DFT results

DD-PBE0 on HSE06 geometries run on MgO (space group Fm-3m), Sc on Mg's site next to a vacancy of Mg, charge 0, spin 1/2, about Cs symmetry, nucleus: O with 6 Mg at 2.08 to 2.15 Å, 2.94 Å from the atom with the most spin (remark: HSE06, which gave the structure, may spread the hole too far) finished: isotropic part of the ¹⁷O hyperfine tensor = -2.12 MHz, axial component of the ¹⁷O hyperfine tensor, (A∥ − A_iso)/2 = -3.73 MHz, electric quadrupole interaction constant eQV_zz/h of O-17 = -0.60 MHz, Voronoi spin population of the atom = 0.019 electrons
RPBE//rev-vdW-DF2 run on reaction Ru(chd)(CO)3* → Ru(CO)3* + chd* on Al-terminated RuAl(100) precovered with 1.9 CH3CH(CH2)CH3 per nm², 1.61 nm² cell, chd: 1,3-cyclohexadiene (remark: a lower path may have been missed; DFT didn't follow the whole path; the reactant is unbound in this method, so this means little) finished: intrinsic activation energy of the surface step, from the adsorbed reactant = 0.70 eV
RPBE ΔSCF on r2SCAN+rVV10 geometries run on bare Ir(111), C atom (in C7H9; bonded to H and 2 C, and to Ir of the surface; C-C 1.49 to 1.50 Å, C-surface Ir 2.12 Å) of the adsorbed product of the step Ru(EtCp)2 → Ru(EtCp)* + EtCp*, coverage 0.98 per nm² (remark: its lab check passed, but had no case like this; the product may have lower forms) finished: C 1s BE (vs. E_F, one-point calibration to experiment) = 283.93 eV
HSE06-D3(BJ)//r2SCAN+rVV10 run on bare (110)-oriented InAs substrate, etch step *AsH + HF(g) → F (on 1 In) + *AsH-H (HF splitting its H-F bond; once the site has reacted with 1 HF), 1.57 nm² surface cell (remark: not checked against measurements; a higher saddle may lie on the way; the product is barely a minimum; the saddle covers only a later part of the step; the saddle covers only part of the step) finished: reverse activation barrier = 0.05 eV